Simulation summary

K3Mg2SbO6 in C2/m / DFT (r2SCAN) / absolute value of eQV_zz/h at the antimony nucleus: 48.8 MHz / Sb NQR frequency ν_NQR (highest line): 14.6 MHz
Ti2Ni9Zn in P4/mmm / DFT (r2SCAN) / absolute value of eQV_zz/h at the zinc nucleus: 0.575 MHz / Zn NQR frequency ν_NQR (highest line): 0.172 MHz
CsRbPb2Sb2 in P3m1 / r2SCAN+rVV10 / absolute value of eQV_zz/h at the rubidium nucleus: 5.89 MHz / Rb NQR frequency ν_NQR (highest line): 2.94 MHz
ordered Hf0.5Zr0.5Si in Pmn2_1 / DFT (r2SCAN) / absolute value of eQV_zz/h at the zirconium nucleus: 7.26 MHz / Zr NQR frequency ν_NQR (highest line): 2.14 MHz